[r2SCAN+rVV10] a free-standing (110) film of 8 cation layers cut from monoclinic (P21/c) ZrO2, with 3 HCl taken up on each face per 39 Å² cell (remark: not checked against measurements): effective coordination number in cation layer 1 from the surface, averaged over both faces = 6.5, effective coordination number in cation layer 2 from the surface, averaged over both faces = 6.7, effective coordination number in cation layer 3 from the surface, averaged over both faces = 6.7, effective coordination number in cation layer 4 from the surface, averaged over both faces = 6.7